Calculated properties

Compound	Space group	Case	Functional	Remark	Formation energy [eV/atom]
orthorhombic Cu2TlInSe4	P222_1	superlattice with 2/2 periodicity	LDA	doubtful: it includes the strain energy of another functional's geometry	-0.29
cubic Sc2B	Fd-3m	-	PET-MAD-S 1.6 (machine-learned potential)	-	-0.11
tetragonal HfZrNi2Si4	P4mm	-	HSE	-	-0.66
delafossite CuScO2	R-3m	-	RPA@r2SCAN	-	-2.64
tetragonal Na2SrCaSb2	P-4m2	superlattice with 2/2 periodicity	PET-MAD-S 1.6 (machine-learned potential)	-	-0.97
Fr2ZnCdAs2	P-6m2	2 + 2 superlattice	r²SCAN	-	-0.47
monoclinic Ti2CoSb	P2_1/m	-	HSE	-	-0.32
orthorhombic MnPd2Ge	Cmcm	-	GGA-PBEsol	-	-0.32